Simulation summary

triclinic BiSbF7 (No. 1) by HSE -> calculated bandgap 5.0 eV
hexagonal Ni2SbTe (No. 187) by r²SCAN -> compression modulus 114 GPa
rhombohedral K4CdAs2 (No. 166) by r²SCAN -> density 2.59 g/cc, signed distance to the hull of all other phases (positive above) -50 meV/atom, cohesive energy E_c 2.02 eV/atom
monoclinic BeAl2SiO6 (No. 5) by r²SCAN+rVV10 -> calculated bandgap 5.7 eV
hexagonal MoSeS (molybdenum sulfoselenide) (No. 187) by the study of doping limits (r²SCAN+rVV10, against HSE06's band edges) -> E_pin(p-type) − E_VBM -1.18 eV, n-type Fermi-level limit below E_C -1.33 eV
monoclinic ordered Mg0.5Cd0.5Te (No. 10) by r²SCAN -> ΔH_f -0.8 eV/atom
triclinic AgAsSe2 (No. 2) by r²SCAN+rVV10 -> compression modulus 26 GPa
orthorhombic Pd2CuB (No. 63) by r²SCAN -> net magnetization 0.0 μ_B/atom
cubic Ta3Ir4Al2Sb3 (No. 215) by evGW0 from r²SCAN -> minimum vertical QP gap in eigenvalue-only self-consistent GW with fixed W (evGW0) 1.02 eV
monoclinic CsCuWMo2O10 (No. 11) by r²SCAN+U -> volume 15 A^3/atom
CaIrO3-type magnesium metasilicate by r²SCAN -> ΔH_f -2.8 eV/atom [experiment: MgSiO3 (phase not stated): formation enthalpy -370.2 kcal/mol (298 K)]
WCoSi (Ama2) by r²SCAN -> mean energy for a set of vacant lattice sites 2.09 eV
orthorhombic BaLaAlTiO6 (1 0 1) (No. 47) by r²SCAN (remark: may be polar) -> surface energy per unit area 2.5 J/m^2
tetragonal ZnB2O4 (zinc metaborate) (No. 82) by HSE -> calculated bandgap 7.0 eV
Mg2SeS (P-6m2), (11-24) surface by r²SCAN+rVV10 -> surface energy per unit area 0.8 J/m^2
La3AlC3 (Pmma) by r²SCAN+rVV10 -> density 5.24 g/cc, signed distance to the hull of all other phases (positive above) -9 meV/atom, cohesive energy E_c 6.03 eV/atom, density of states at the Fermi level 0.48 per eV per atom